Calculated properties

Formula	Space group	Case	Functional	Result
SnGeO3	P21/c	sheet, 1 layer	DFT-HSE06	E_vac − E_CBM 3.1 eV
NbVCu₂Ge₄	P4mm, #99	tantalum on the vanadium site, 1 out of 4	PET-OMAD-S (machine-learned potential)	substitution energy -0.2 eV